We ran LAK ΔSCF on r²SCAN geometries on an O atom (neighbours Ga at 1.78 Å (which has 4 O), Ga at 1.88 Å (5 O), Zn at 2.01 Å (4 O); 2.55 Å from the defect) at an O vacancy holding one H (charge -1; as H on metal; the missing O was bonded to 1 Ga and 2 Zn; nearest metals Zn at 1.6 Å, Ga at 1.7 Å, Zn at 2.1 Å, Zn at 2.8 Å and Zn at 3.7 Å) in amorphous InGaZnO4 of low density (5.24 g/cm³) (remark: not checked against measurements; a learned potential made the glass; it may ionize in a larger cell; metals trap two of the electrons, and in HSE06 such forms are almost never as stable as charge +1; without the cell's charged background, about 0.2 eV higher per unit of positive charge) and found that its ΔE_B(O 1s) with respect to the pristine-film O average is -0.92 eV.